TaRuO4 in Pmmm by LDA (remark: doubtful: it includes the strain energy of another functional's geometry) → formation energy -2.2 eV per atom
ZrVN2 in R-3m by TPSS (remark: doubtful: it includes the strain energy of another functional's geometry) → formation energy -1.4 eV per atom
PbCd₂SSe₂ in #164 by PET-MAD-S 1.6 (machine-learned potential) → formation energy -0.7 eV per atom
LaAg₃Si₂ in #191 by PBE → formation energy -0.1 eV per atom
MnZn₅O₆ in #156 by LDA (remark: doubtful: it includes the strain energy of another functional's geometry) → formation energy -1.6 eV per atom
ordered WSe₁.₅Te₀.₅ in #164 by rSCAN (remark: doubtful: it includes the strain energy of another functional's geometry) → formation energy -0.5 eV per atom
Sr₂TiReO₆ in #225 by r2SCAN (remark: doubtful: it includes the strain energy of another functional's geometry) → formation energy -2.9 eV per atom
ordered AsSbSe₁.₅Te₁.₅ in #8 by rev-vdW-DF2 → formation energy -0.1 eV per atom
ordered Sr₀.₅Ca₀.₅ZrO₃ in #65 by PBE → formation energy -3.3 eV per atom
ordered Ni₂Ge₀.₅Si₀.₅ in #187 by PBE → formation energy -0.4 eV per atom
PbSiAs₂ in #156 by PET-MAD-S 1.6 (machine-learned potential) (remark: doubtful: it includes the strain energy of another functional's geometry) → formation energy 0.0 eV per atom
CsCdN3O6 in R3 by MACE-MPA-0+D3(BJ) (machine-learned potential) → formation energy -0.9 eV per atom
InBAsSb in #25 by LDA (remark: doubtful: it includes the strain energy of another functional's geometry) → formation energy 0.3 eV per atom
orthorhombic perovskite SrZrO₃ in #62 by r2SCAN+rVV10 (remark: doubtful: it includes the strain energy of another functional's geometry) → formation energy -3.7 eV per atom [experiment: formation enthalpy = -1767.3 kJ/mol (298 K)]
La₄Ga₂N₅ in #12 by PBEsol → formation energy -1.0 eV per atom
LiLaSnP₂ in #47 by PBEsol (remark: doubtful: it includes the strain energy of another functional's geometry) → formation energy -0.8 eV per atom